First-principles data

compound	symmetry	system	theory	remark	result
GeTi₂VO₈	No. 35	-	PBEsol	-	highest spin moment of any atom 0.857 μ_B
Ga2SSe	-	sheet	PBE	doubtful	ionisation energy 6.2 eV
K₆MnO₄	No. 186	neutral Mn vacancy (V_Mn), 44-site supercell	r2SCAN	-	M_tot per cell 13 μ_B; highest spin moment of any atom 3.729 μ_B
C54-TiSi₂	-	-	PBE	-	mean density of states in a window of roughly ±0.2 eV centred on E_F 0.362 states/eV per atom